According to HSE06-D3(BJ)//r²SCAN+rVV10, the ligand transfer F* + Hhfac → hfac* + HF, which hands hfac to a top Sn atom (originally bonded to 6 F) on (001) SnF4 surface (1.65 nm² slab cell) (remark: not checked against measurements) has an adsorption energy of the unreacted molecule (negative = exothermic) of -0.30 eV, an energy of the separated products relative to the separated reactants of 0.16 eV, a reaction energy to the adsorbed products, referenced to the separated reactants, excluding desorption of 0.17 eV and a desorption energy (E_des) of the gas-phase product of -0.01 eV. At the rev-vdW-DF2 level, the reaction Al(C2H5)(CH3O)* → Al(C2H5)* + CH3O* on Al-terminated D023-ZrAl3(110) shows an Al-O bond length in the transition state (breaking bond) of 2.08 angstrom, an abs(ν_imag) at the TS, rigid slab of 71 1/cm, a Bader charge on the adsorbate in the transition state (net) of -0.71 e and an E_ZPE(TS) − E_ZPE(IS) of -0.01 eV. At the r²SCAN level, a Ga atom (neighbours O at 1.82, 1.82, 1.89 and 1.89 Å; nearest metal In at 3.14 Å; 2.32 Å from the defect) at interstitial H (charge +1; as a hydroxyl; nearest metals Ga at 2.3 Å, In at 2.4 Å, Ga at 2.6 Å, In at 3.0 Å and In at 3.4 Å) in amorphous In-Ga oxide (In:Ga = 2:1) (remark: not checked against measurements; a learned potential made the glass; without the cell's charged background, about 0.2 eV higher per unit of positive charge; with the core hole its sign may differ) shows an initial-state chemical shift of the Ga 1s binding energy from its mean in the defect-free film of 0.11 eV and an initial-state Ga 1s core-level binding energy shift relative to the same atom in the defect-free structure of 0.25 eV. According to r²SCAN+rVV10, a Sn atom (in Cl2Sn; bonded to 2 Cl, and to 2 O of the surface) of the adsorbed product of the step O-H* + O-SnCl3* → (O)2SnCl2* + HCl (earlier: SnCl4 binds at O-H and loses Cl as HCl) on SiO2 (amorphous, 4.1 surface OH per nm²) (at a coverage of 0.69/nm²) (remark: one small patch, and a learned potential made the glass; the surface is metastable, as it has a lower form; the product may have lower forms) has a minimum Sn–Cl bond length of 2.28 angstrom, a longest Sn-Cl bond distance of 2.29 angstrom, a distance from Sn to the nearest surface O atom of 1.93 angstrom, a Sn-O bond length to surface (max) of 1.94 angstrom and a z − z(top heavy atom of the adsorbate-free surface) of 0.2 angstrom. At the r²SCAN+rVV10 level, the etch step *TiI2 + *I → TiI3(g) (the Ti is an adatom, and takes I from the terrace) on Ti(0001) bearing 3.4 terrace I per nm² (1.19 nm² slab cell) (remark: not checked against measurements; r2SCAN+rVV10's magnetism here may be an artefact; the open-shell product is less sure; the product is barely a minimum) shows a desorption energy (E_des) of the gas-phase product of 5.24 eV. According to LDA on r²SCAN+rVV10 geometries, a free-standing (112) film of 8 cation layers cut from tetragonal (P42/nmc) Hf0.5Zr0.5O2 (indexed on a 3.6 × 3.6 × 5.2 Å cell, Hf and Zr in alternate planes, with 1 × (O replaced by 2 F) on each face per 37 Å² cell) (remark: not checked against measurements; it may have no barrier to the lower form; only metastable) has a surface formation energy (mean of both faces, relative to the crystal and free HF and H2O at 0 K) of 0.48 J m-2, a relative energy ΔE with the bulk m-phase (P21/c) and isolated HF and H2O at 0 K as reference states of 223.5 meV per cation and an absolute vacuum-level difference between the two surfaces of 0.21 eV. According to r²SCAN ΔSCF, an O atom (bonded to 2 Hf at 2.03 to 2.16 Å and 1 Zr at 2.05 Å; 2.9 Å from the defect's centre; 4.2 Å into the orthorhombic Hf0.5Zr0.5O2 from the electrode's outer plane that the polarization points away from) at Al on Zr's site (3.1 Å into the orthorhombic Hf0.5Zr0.5O2 from the electrode's outer plane that the polarization points away from) in a stack of orthorhombic Hf0.5Zr0.5O2 slab between the (111) surfaces of two TiN electrodes, with a further 5.6 O atoms per square nanometre (remark: atoms' shifts narrowly missed their lab check; one small model of the interface; the oxide has a head-to-head domain wall) has an EB(O 1s, with defect) − EB(O 1s, same atom without defect) of -0.50 eV. At the RPBE//rev-vdW-DF2 level, the reaction SiCl2CH2CHCH2* → SiClCH2CHCH2* + Cl* on Ni/Si-terminated NiSi(010) (axes b < a < c) shows a reaction barrier measured from the adsorbed reactant of 0.25 eV. According to r²SCAN, a Zn atom (bonded to 3 O; to 4 O without the defect; 1.79 Å from the defect) at an O vacancy (charge 0; the missing O was bonded to 2 In and 2 Zn; nearest metals Zn at 1.6 Å, Zn at 1.8 Å, In at 1.8 Å, In at 2.5 Å and Zn at 3.7 Å) in amorphous indium gallium zinc oxide with an atomic ratio of In:Ga:Zn = 3:1:1 (remark: such values missed their lab check; a learned potential made the glass) has a ⁶⁷Zn NQCC (C_Q) of 19.4 MHz and an EFG tensor asymmetry of 0.14. At the LAK on r²SCAN geometries level, an O atom (bonded to 2 In, 1 Ga and 1 Zn; 2.68 Å from the defect) at an O vacancy holding two H (charge 0; as one H on metal and a hydroxyl; the missing O was bonded to 3 In; nearest metals In at 2.0 Å, In at 2.2 Å, In at 2.3 Å, Zn at 3.0 Å and In at 3.2 Å) in amorphous InGaZnO4 (remark: such values missed their lab check; a learned potential made the glass; includes a lasting rearrangement of the glass) shows a ¹⁷O quadrupole coupling constant (C_Q) of 1.59 MHz. At the HSE06 level, interstitial H near the interface of Al2O3 on Ge(001) (5.8 Å into the amorphous Al2O3 from interface 2, the lower (001) face of Ge against Al2O3, bonded to 1 O at charge +1, bonded to 2 Al at charge -1) (remark: one site in one model) shows a net spin polarization N↑ − N↓ in charge state +1 of 0.00 μB, a minimum bond length at the H atom (H–O bond), charge state +1 of 1.015 angstrom and an IAO charge on the hydrogen atom (q = +1) of 0.40 e. At the PBEsol on r²SCAN geometries level, ruthenium substituting for rhodium (RuRh) in RhAl (rhodium aluminide) (Pm-3m) (element-rich limits at μi = μi(pure element) or where a vacancy formation energy reaches zero, other compounds neglected) (remark: not checked against measurements) shows a Ru impurity formation energy in the Rh-rich limit, referenced to bulk Ru of 0.38 eV and a Ru impurity formation energy in the Al-rich limit, referenced to bulk Ru of -1.56 eV.